DFT results

r2SCAN meta-GGA run on monoclinic AmCs4O4 [C2/m] finished: E_f = -1.86 eV atom⁻¹
r2SCAN meta-GGA run on orthorhombic Al2GaCu2Sr [Cmcm] finished: E_f = -0.35 eV atom⁻¹
r2SCAN meta-GGA run on cubic SnAuLaSr [F-43m] finished: E_f = -0.83 eV atom⁻¹
r2SCAN meta-GGA run on monoclinic SnAlPt2 [P21/m] finished: E_f = -0.78 eV atom⁻¹
r2SCAN meta-GGA run on orthorhombic In3O3N [Ima2] finished: E_f = -1.29 eV atom⁻¹
r2SCAN meta-GGA run on orthorhombic Cd2Ag2KF7 [Imm2] finished: E_f = -2.06 eV atom⁻¹
r2SCAN meta-GGA run on V7Pd [I4/mmm] finished: E_f = -0.09 eV atom⁻¹
r2SCAN+rVV10 run on triclinic C18H28N4O2S2Si [P-1] finished: E_f = -0.22 eV atom⁻¹
r2SCAN meta-GGA run on monoclinic TmDyNa2S4 [P2/m] finished: E_f = -2.15 eV atom⁻¹
r2SCAN+rVV10 run on hexagonal PdRb5As2 [P63/mmc] finished: E_f = -0.43 eV atom⁻¹
r2SCAN+rVV10 run on rhombohedral AmCsI6 [R-3m] finished: E_f = -1.00 eV atom⁻¹
r2SCAN meta-GGA run on Ru6ZnP4 [P-6m2] finished: E_f = -0.48 eV atom⁻¹
r2SCAN meta-GGA run on Rh2Zn11 [I-43m] finished: E_f = -0.28 eV atom⁻¹
r2SCAN meta-GGA run on orthorhombic Rh2O3 [Pbca] finished: E_f = -0.89 eV atom⁻¹; vs lab value: Rh2O3 (phase not stated): formation enthalpy = -91.5 kcal/mol (298 K)
r2SCAN meta-GGA run on delta-TaON finished: E_f = -2.11 eV atom⁻¹
r2SCAN meta-GGA run on Mg3PdPt12 [P4/mmm] finished: E_f = -0.49 eV atom⁻¹